bare Al(111), surface Al atom (bonded to 8 Al, and to O of the adsorbate; 0.2 Å above the adsorbate-free surface's top heavy atom) beside the adsorbed product of the step MoO2Cl2 → MoO2Cl* + Cl*, coverage 0.91 per nm²
functional: r²SCAN+rVV10
remark: not fully relaxed in its magnetic state; the product may have lower forms
shortest bond length Al-Al: 2.77 Å
longest bond length Al-Al: 3.02 Å
bond length Al-O (to the adsorbate): 1.81 Å